Simulation summary

- amorphous SiO2 on amorphous InGaZnO4 (model 2), Zn atom (bonded to 4 O at 1.97 to 2.06 Å; 2.5 Å from the defect's centre; 2.1 Å into the amorphous InGaZnO4 from the interface) at interstitial H (charge +1; 0.1 Å into the amorphous InGaZnO4 from the interface) in a stack: HSE (remark: one small model of the interface) ground-state Zn partial charge from intrinsic atomic orbitals 1.53 e
- amorphous InGaZnO4 capped with amorphous HfO2, Zn atom (bonded to 4 O at 1.96 to 2.04 Å; 1.9 Å from the defect's centre; 1.2 Å into the amorphous HfO2 from the interface) at an O vacancy with added 2 F (charge +2; 0.9 Å into the amorphous HfO2 from the interface) in a stack: HSE (remark: one small model of the interface; includes a wider rearrangement of the stack; atoms move off their sites) ground-state Zn partial charge from intrinsic atomic orbitals 1.53 e